DFT results

r2SCAN run on hexagonal germanium dioxide, +0.8% uniaxial strain parallel to [1-100] finished: mean strain normal to the load axis = -0.194 %
SCAN run on Nb6PdPt [Pm-3, No. 200] finished: electronic density of states near the Fermi level (within about 0.4 eV) = 1.044 states/eV per atom